First-principles data

We ran optB88-vdW//rev-vdW-DF2 on the elementary step CH3N(CH2)NH2* + * → CH3NCH2* + NH2* on Mo(110) (remark: the same calculation in rev-vdW-DF2 missed its lab check) and found that its activation barrier from the adsorbed reactant is 0.31 eV.
We ran r2SCAN+rVV10//rev-vdW-DF2 on the conversion of adsorbed N2H4 to 2 NH2 adsorbates on acac/Ru(0001) at a surface ligand density of 1.9 nm⁻² (1.59 nm² cell, acac: acetylacetonate) (remark: the same calculation in rev-vdW-DF2 missed its lab check on clean surfaces' barriers) and found that its activation barrier from the adsorbed reactant is 0.76 eV and its reverse activation barrier from the separately adsorbed products is 1.86 eV.
When the reaction CH3CHCHC* → CH2CHCHC* + H* on Al-terminated θ-CuAl2(001) is calculated with RPBE//rev-vdW-DF2, the activation barrier from the adsorbed reactant is 1.17 eV.
We ran r2SCAN+rVV10//rev-vdW-DF2 on CH3N(CH3)CH2C(CH2)O* → CH3N(CH2)CH2C(CH2)O* + H* on Cu(111) (remark: the same calculation in rev-vdW-DF2 missed its lab check) and found that its activation barrier from the adsorbed reactant is 1.44 eV.
When HCO* → CH* + O* on Ir(111) precovered with 7.8 O/nm² (1.03 nm² cell) is calculated with r2SCAN+rVV10//rev-vdW-DF2 (remark: the same calculation in rev-vdW-DF2 missed its lab check on clean surfaces' barriers), the activation barrier from the adsorbed reactant is 1.95 eV, the reverse activation barrier from the separately adsorbed products is 1.17 eV and the energy of the transition state less that on the clean surface, both relative to the gas is 1.33 eV.
We ran r2SCAN+rVV10//rev-vdW-DF2 on *CCCCC → *CCC + *C2 on the Al-terminated (110) facet of Al3Ta (remark: the same calculation in rev-vdW-DF2 missed its lab check) and found that its activation barrier from the adsorbed reactant is 0.94 eV.
We ran optB88-vdW//rev-vdW-DF2 on the bond-breaking step that turns adsorbed Al(C2H5)3Cl into adsorbed Al(C2H5)3 plus chlorine adatom on Al/Rh-terminated RhAl(110) (remark: the same calculation in rev-vdW-DF2 missed its lab check; the barrier may be too low, as DFT didn't follow the whole path) and found that its activation barrier from the adsorbed reactant is 0.32 eV.
When *Mo(CO)5 → *Mo(CO)4 + *CO on the Si-terminated (110) facet of Mo3Si is calculated with r2SCAN+rVV10//rev-vdW-DF2 (remark: the same calculation in rev-vdW-DF2 missed its lab check; a bond is so stretched that an adsorbate may be little more than its pieces; the saddle is mainly another motion than the bond's breaking), the activation barrier from the adsorbed reactant is 0.26 eV.
We ran optB88-vdW//rev-vdW-DF2 on H loss from adsorbed CHNH2 to give CHNH* and H* on β-Mo2N(001) with Mo/N termination (remark: the same calculation in rev-vdW-DF2 missed its lab check) and found that its activation barrier from the adsorbed reactant is 0.76 eV.
When C2H4* dissociation to CH2CH* + H* over the hexagonal MoSi2(10-11) surface with Si termination is calculated with optB88-vdW//rev-vdW-DF2 (remark: the same calculation in rev-vdW-DF2 missed its lab check), the activation barrier from the adsorbed reactant is 0.80 eV and the energy of the transition state relative to the gas-phase reactant is -0.58 eV.
We ran r2SCAN+rVV10//rev-vdW-DF2 on the elementary step SiH3SiH* → SiH3* + SiH* on Si-terminated RhSi(011) in the MnP structure (b < a < c setting) (remark: the same calculation in rev-vdW-DF2 missed its lab check) and found that its activation barrier from the adsorbed reactant is 0.61 eV.
When the reaction AlH(MeCp)* → AlH* + (MeCp)* on Al/Sc-terminated Al3Sc(111) is calculated with optB88-vdW//rev-vdW-DF2 (remark: the same calculation in rev-vdW-DF2 missed its lab check), the activation barrier from the adsorbed reactant is 0.58 eV.
We ran r2SCAN+rVV10//rev-vdW-DF2 on the reaction TaI3* → TaI2* + I* on N-terminated ε-TaN(10-11) (remark: the same calculation in rev-vdW-DF2 missed its lab check) and found that its activation barrier from the adsorbed reactant is 0.04 eV.
We ran rev-vdW-DF2 on c-[CCHCHCHCH]* → CHCHCHCHC* on Ni(111) (remark: this method missed its lab check) and found that its activation barrier from the adsorbed reactant is 0.58 eV.
When the reaction Rh(cyclo[CCHCHCHCH])(CH2CHCHCH2)* → Rh(CH2CHCHCH2)* + cyclo[CCHCHCHCH]* on Rh(111) is calculated with rev-vdW-DF2 (remark: this method missed its lab check; the top lies below the separated reactants or products), the activation barrier from the adsorbed reactant is 0.92 eV.
When scission of surface-bound CH3C(CH)NC into surface-bound CH3CCH and CN on the Ni/Si termination of NiSi(111) is calculated with r2SCAN+rVV10//rev-vdW-DF2 (remark: the same calculation in rev-vdW-DF2 missed its lab check; the surface itself rearranges), the activation barrier from the adsorbed reactant is 0.82 eV.
We ran rev-vdW-DF2 on *SiI3CH2CHCH2 → *SiI2CH2CHCH2 + *I on CoSi2(111) (Si-terminated) (remark: this method missed its lab check) and found that its activation barrier from the adsorbed reactant is 0.49 eV and its energy of the transition state relative to the gas-phase reactant is -0.45 eV.
When the reaction Ti(CH3NCH2)(N(CH3)2)3* → Ti(N(CH3)2)3* + CH3NCH2* on Si-terminated C54-TiSi2(111) is calculated with r2SCAN+rVV10//rev-vdW-DF2 (remark: the same calculation in rev-vdW-DF2 missed its lab check; the surface itself rearranges), the activation barrier from the adsorbed reactant is 1.05 eV.
We ran optB88-vdW//rev-vdW-DF2 on the bond-breaking step that turns adsorbed CHNH into adsorbed CNH plus hydrogen adatom on Al/Ni-terminated NiAl(110) (remark: the same calculation in rev-vdW-DF2 missed its lab check) and found that its activation barrier from the adsorbed reactant is 1.03 eV.
We ran rev-vdW-DF2 on SiH2Br* → SiHBr* + H* on the Si-terminated tetragonal WSi2(112) surface (remark: this method missed its lab check; the surface itself rearranges) and found that its activation barrier from the adsorbed reactant is 0.49 eV.
When the reaction SiHCl2(a) → SiCl2(a) + H(a) on IrSi(011), Si termination, b < a < c axis convention is calculated with rev-vdW-DF2 (remark: this method missed its lab check; a lower path, on which other bonds change too, may exist), the activation barrier from the adsorbed reactant is 0.45 eV.
When *CH3F → *CH3 + *F on Al3Ti(110) (Al-terminated) is calculated with rev-vdW-DF2 (remark: this method missed its lab check), the activation barrier from the adsorbed reactant is 0.54 eV and the energy of the transition state relative to the gas-phase reactant is 0.30 eV.
When the reaction CH3NCH* → CH2NCH* + H* on Al/Ir-terminated IrAl(110) is calculated with rev-vdW-DF2 (remark: this method missed its lab check), the activation barrier from the adsorbed reactant is 1.09 eV.
We ran r2SCAN+rVV10//rev-vdW-DF2 on scission of surface-bound (CH3)3CNH2 into surface-bound CH3C(CH3)CH3 and NH2 on the N/Ti termination of TiN(100) (remark: the same calculation in rev-vdW-DF2 missed its lab check) and found that its activation barrier from the adsorbed reactant is 1.62 eV and its energy of the transition state relative to the gas-phase reactant is 0.41 eV.